DFT results

Within LAK, the (110) face of R-Nb₂O₅ (11.0 Å slab) is found to have an electron affinity of 4.14 eV. Experiment gives Nb2O5 (phase not stated) an electron affinity of 4.25 eV (from conduction band minimum versus vacuum).